DFT results

When the (101) surface of Hf2WSi2 in P4/mbm (13.0 Å film) is calculated with optPBE-vdW, the calculated band gap is 0.0 eV.

We ran DFT-PBEsol on a thin film exposing the (100) face of YNiSiN (around 7 Å in thickness, indices relative to the ordered structure's axes, outermost Ni exchanged for Fe) and found that its calculated band gap is 0.0 eV.